Simulation summary

In₂Al₃YN₆ (space group P3m1), substitutional carbon on the nitrogen site (site 1 of 6), 1/24 substitution by MACE-MPA-0 (machine-learned potential) → energy of substitution 3.12 eV